Computed values

r²SCAN gives CaCuP [P6₃/mmc] ((0001)-plane biaxial strain: +0.75%) an εzz (z normal to the (0001) plane) of -0.546 %.

DFT-LDA predicts that trigonal lithium niobate ((0001)-plane biaxial strain: -1.5%) has an εzz (z normal to the (0001) plane) of 0.991 %.

GGA-PBE gives MgCd [P3m1] (+1.5% biaxial strain in the (0001) plane) an εzz (z normal to the (0001) plane) of -1.092 %.

GGA-PBEsol predicts that LaCeO₃ [P3m1] ((0001)-plane biaxial strain: +2.4%) has an εzz (z normal to the (0001) plane) of -3.063 %.

DFT-LDA predicts that CdHgAsI [R3m] ((0001)-plane biaxial strain: -3%) has an εzz (z normal to the (0001) plane) of 2.076 %.

GGA-PBEsol predicts that Ag₂Li₂Ta₃NbO₁₂ [R3] ((0001)-plane biaxial strain: -0.8%) has an εzz (z normal to the (0001) plane) of 0.652 %.

GGA-PBEsol predicts that cadmium metagermanate [R3̄c] ((0001)-plane biaxial strain: -2%) has an εzz (z normal to the (0001) plane) of 1.437 %.

PBE+D3(BJ) predicts that Mo3ReS7Se [P3m1] (+2% biaxial strain in the (0001) plane) has an εzz (z normal to the (0001) plane) of -0.756 %.